First-principles data

At the ωB97M-V/C-PCM//B3LYP-D4 level, the aqueous cleavage of the Si-N bond of Si(OH)3-N(CH3)SiH3 (a cluster model of SiCN) by OH⁻ (3 further explicit waters, etchant at 1 mol/L, associative path) (remark: this method missed its lab check; ωB97M-V's Si-N barriers are far below those from measured etch rates) shows a ΔG‡(25 °C, largest rise from reactants or any earlier minimum) of 60.8 kJ/mol and a log₁₀(k_TST/s⁻¹) per bond (25 °C, [etchant] = 1 M) of 2.1. According to RPBE on r²SCAN+rVV10 geometries, an orthorhombic (Pca2_1) HfO2(111) ferroelectric capacitor with Ru(0001) electrodes at zero bias (6 cation planes thick, hcp Ru strained to fit the film, abrupt single-domain model, polarization counted from cubic fluorite, with 1/2 O removed and 1/2 N added for each outermost cation at its top interface) (remark: not checked against measurements) has a change in mean electron barrier of both interfaces on polarization reversal (P_up − P_down) of -0.19 eV and an areal energy difference ΔE/A (polarised up minus polarised down) of -0.20 J/m2. At the ωB97M-V with measured sublimation enthalpies and rev-vdW-DF2's formation energy of the solid level, the reaction 2 Co(tmeda)Cl2(g) + SiCl4(g) + 4 H2(g) → Co2Si(s) + 2 tmeda(g) + 8 HCl(g) (tmeda: tetramethylethylenediamine) (remark: this method missed its lab check) shows a heat of reaction at 298 K (ΔH) of 4.34 eV. At the HSE06 on r²SCAN geometries level, an extra Ag atom in amorphous Si3N4 (charge +1, mean over cells) (remark: not checked against measurements; a learned potential made the glass; a lower path may be missing; the guest binds to a flaw of the glass in some cells) shows an effective migration barrier over 10 Å, measured from the lowest site of 3.52 eV.